First-principles data

At the HISS level, a Si dangling bond (backed by three Si, a centre of the Pb family) near the interface of SiO2 on Si0.75Ge0.25(110) strained to Si (0.9 Å into the Si0.75Ge0.25 from interface 1, total charge 0, reaction: Si• + H2 → Si-H + H) (remark: one path at one site in one model; the released atom ends up bonded, not free; the reactants have a lower arrangement; the products have a lower arrangement; the same calculation in HSE06 missed its lab check) shows a reaction energy of 0.16 eV. At the ωB97M-V//ωB97X-D3(BJ) level, the gas-phase dissociation AlMe3(CO) → AlMe3 + CO (remark: not checked against measurements) shows a D_0 of 0.26 eV. At the r²SCAN ΔSCF on r²SCAN+rVV10 geometries level, a Cl atom (bonded to Al of the surface; one of 4 alike) of intact adsorbed SnCl4 on clean (110)-oriented NiAl surface (coverage 1.08 per nm²) (remark: its lab check passed, but had no case like this; partly dissociated, with a bond stretched by over 18%; at best metastable, as a reacted form is lower) shows a Cl 2p3/2 core-level binding energy relative to E$_{F}$ (calibrated against one experimental peak) of 198.06 eV. At the LAK on r²SCAN geometries level, a Zn atom (bonded to 4 O; 3.53 Å from the defect) at interstitial H (charge -1; as H on metal; nearest metals Zn at 1.7 Å, In at 1.9 Å, Zn at 2.5 Å, Zn at 3.2 Å and In at 3.3 Å) in amorphous In-Zn mixed oxide with a molar In-to-Zn ratio of 1:1 (remark: such values missed their lab check; a learned potential made the glass; usually not the lowest form at this charge) shows a C_Q(⁶⁷Zn) of -22.7 MHz.